Crystal; System; Method; Wiberg bond index of the B–O bond to the leaving group; IAO partial charge of the central B [e]; IAO atomic charge on the departing O atom [e]
first intermediate in the aqueous cleavage of the B-O bond of B(OH)2-OSi(OH)3 (a cluster model of borosilicate glass) by OH⁻; "2 further explicit waters, etchant at 1 mol/L, associative path; at this point: adduct"; ωB97M-V/SMD//B3LYP-D4; 0.84; 0.89; -0.92
the third transition state in the aqueous cleavage of the B-O bond of B(OH)2-OSi(OH)3 (a cluster model of borosilicate glass) by water; "6 further explicit waters, in pure water, associative path; at this point: H transfer"; ωB97M-V/SMD//B3LYP-D4; 0.58; 0.89; -0.82